1. Co2CsP2 in #139: GGA-PBEsol bulk elastic modulus 62 GPa
2. NbW2B6 in R-3m: HSE bulk elastic modulus 325 GPa
3. Nb4SiGeC2 in P-6m2: GGA-PBEsol bulk elastic modulus 212 GPa
4. RbSnAs in R3m: GGA-PBEsol bulk elastic modulus 27 GPa
5. ordered YAs0.25Sb0.75 in #65: PET-MAD-S 1.6 (machine-learned potential) bulk elastic modulus 63 GPa
6. Al2Te4Se in I4/m: GGA-PBEsol bulk elastic modulus 24 GPa
7. InAlZnO4 in #74: GGA-PBEsol bulk elastic modulus 167 GPa
8. GaZn2Sc in #123: GGA-PBEsol bulk elastic modulus 89 GPa
9. Cd2Al2Se5 in P-3m1: PBEsol+D3(BJ) bulk elastic modulus 50 GPa
10. Sr2KAsO in #123: SevenNet-l3i5+D3(BJ) (machine-learned potential) bulk elastic modulus 46 GPa
11. RhMoNbTa in #216: MACE-MPA-0 (machine-learned potential) bulk elastic modulus 269 GPa
12. AlInZnTe4 in #82: GGA-PBEsol bulk elastic modulus 31 GPa
13. Al3Mo2 in #12: SevenNet-l3i5 (machine-learned potential) (remark: doubtful: it relaxed to a cell whose proportions differ from the given one's by over 8%) bulk elastic modulus 131 GPa
14. AgCd2Y3 in #123: PET-MAD-S 1.6 (machine-learned potential) bulk elastic modulus 64 GPa
15. In2Ga2N3Sb in Amm2: PET-MAD-S 1.6 (machine-learned potential) bulk elastic modulus 89 GPa
16. Zn3HgSe3Te in #156: Stillinger-Weber (force field) bulk elastic modulus 67 GPa
17. MnVRb2F6 in #225: GGA-PBEsol bulk elastic modulus 73 GPa
18. ordered Bi2S2.5Te0.5 in #12: GGA-PBEsol bulk elastic modulus 22 GPa
19. K2PtCl6-type potassium hexahydridosilicate: r²SCAN bulk elastic modulus 21 GPa
20. ZnSc2ZrN4 in I-4: PET-MAD-S 1.6 (machine-learned potential) bulk elastic modulus 141 GPa
21. Al2Sc2Y3N7 in #166: GGA-PBEsol bulk elastic modulus 196 GPa
22. Cd2MgSTe2 in #156: GGA-PBEsol bulk elastic modulus 43 GPa
23. Lu2N in #166: r2SCAN+D3(BJ) bulk elastic modulus 101 GPa
24. NaEu4Ba in #123: PET-OMat-S (machine-learned potential) bulk elastic modulus 12 GPa